B1-phase Al0.75Sc0.25N with Y occupying 2.08% of cation sites, zero stress, one Al35Sc12YN48 special quasirandom structure (SQS) / r2SCAN+rVV10 (remark: this method missed its lab check) / total energy relative to the wurtzite structure 170.2 meV per formula unit
alpha-Al2O3 [R-3c, rhombohedral], magnesium-on-aluminum substitution neighboring a vacant aluminum site, charge -1, spin 1/2, about C1 symmetry, nucleus: O with 3 Al at 1.86 to 1.92 Å, with the most spin / HSE06 (remark: the ground state is unsure) / smallest-magnitude principal value of the ¹⁷O hyperfine tensor 71.3 MHz / ¹⁷O principal hyperfine coupling constant (middle by magnitude) 71.9 MHz / ¹⁷O principal hyperfine coupling constant (largest in magnitude) -296 MHz / core-polarisation term of the isotropic ¹⁷O HFCC 103 MHz
c-BN, molybdenum-on-boron substitution / HSE06 / 300 K emission peak width (FWHM) for capture of a VBM hole by the 0 charge state 0.55 eV
gas-phase dissociative ionization e⁻ + GaEt2Cl → GaEt2 + Cl⁺ + 2 e⁻ / r2SCAN-D4//ωB97X-D3(BJ) (remark: not checked against measurements) / minimum energy thermochemically required for the reaction at 0 K 17.72 eV
transition state of the gas-phase ligand exchange Si(CH3)3(N(CH3)2) + AlCl3 → SiCl(CH3)2(N(CH3)2) + Al(CH3)Cl2, S = 0 pathway / ωB97X-D3(BJ) / d(Si–C) of the breaking bond 2.97 Å / Mayer bond index of the breaking Si···C bond 0.14 / d(Al–Cl) of the breaking bond 2.17 Å / Mayer bond index of the breaking Al···Cl bond 0.90 / Si-Cl distance (forming bond) 3.25 Å / Mayer bond order of the forming Si-Cl bond 0.14
sulfur substituting for silicon at the B20 CoSi(001)–O-terminated α-quartz SiO2(0001) coincidence interface, one impurity atom per 1.54 nm², near-coincidence match of 8:7 surface cells, in-plane rotation 0°, misfit accommodated by straining SiO2 2.9% and 1.8% / r²SCAN (remark: this method missed its lab check; an idealized interface, with no sites tried inside the SiO2; the partner has distorted; the host has moments that may be an artifact; the interface was relaxed in a higher electronic state; the conductor would break within itself first; the fracture surfaces are metastable; the bare oxygen-rich face may have a lower form) / Rice-Wang embrittlement energy per solute atom, signed negative for embrittlers and positive for cohesion enhancers, solute ending up on the CoSi fracture surface -1.55 eV / solute-induced change in the work of separation per unit area, with the solute left on the CoSi fracture surface -0.16 J m-2
an O vacancy near the interface of amorphous Al2O3 on amorphous InGa3Zn2O8, 1.7 Å into the amorphous InGa3Zn2O8 from interface 2, total charge +2, reaction: H in the O vacancy + H on a nearby anion → the vacancy + H2 / HISS (remark: one path at one site in one model; an end point may not be fully relaxed; may include a change elsewhere in the stack; the reactants have a lower arrangement; not checked against measurements) / E_a (forward) 0.07 eV / total-energy change from initial to final state -0.90 eV
the transition state of the gas-phase reaction Mo(MeCp)(CO)(NO) + cyclo[NHSiH2NHSiH2] → MoH(cyclo[NSiH2NHSiH2])(MeCp)(CO)(NO), singlet path; second reactant: a molecular model of a silazane ring of two Si; surface modeled: silicon nitride / ωB97X-D3(BJ) / imaginary frequency magnitude 1206 cm⁻¹ / length of the extra carbon-hydrogen bond connecting the two reaction partners 1.74 Å / order of the additional carbon-hydrogen bond between the two reacting species from Mayer analysis 0.21 / q_Hirshfeld (first reactant fragment) 0.19 e